Computed values

Q: What does PBEsol give for ZrRh (Cmcm, No. 63)?
A: The electron-phonon coupling constant λ is 0.513 and the electrons' mean free path at 300 K is 4.590 nm.

Task: estimate the r2SCAN result for NbRu7 (Cmm2, No. 35).
Answer: electron-phonon coupling constant λ 0.600 and electrons' mean free path at 300 K 4.360 nm

Q: What does PBEsol give for ordered TaGe0.5Si1.5 (Cm, No. 8) (in the W2GeSi3 lattice)?
A: The electron-phonon coupling constant λ is 0.252 and the electrons' mean free path at 300 K is 15.39 nm.

Task: estimate the r2SCAN result for ordered Hf0.5Ti0.5W3 (Cmmm, No. 65).
Answer: electron-phonon coupling constant λ 0.456 and electrons' mean free path at 300 K 7.760 nm